LAK on r2SCAN geometries predicts that an In atom (bonded to 5 O; 3.44 Å from the defect) at interstitial H (charge -1; as a hydroxyl; nearest metals Ga at 2.5 Å, Zn at 2.7 Å, In at 2.8 Å, In at 3.1 Å and In at 3.1 Å) in a-InGaZnO4 (low density, 4.75 g/cc) (remark: such values missed their lab check, which had only other elements; a learned potential made the glass; metals trap two of the electrons, and in HSE06 such forms are almost never as stable as charge +1; includes a lasting rearrangement of the glass) has a C_Q (e²qQ/h) of ¹¹⁵In of 362 MHz.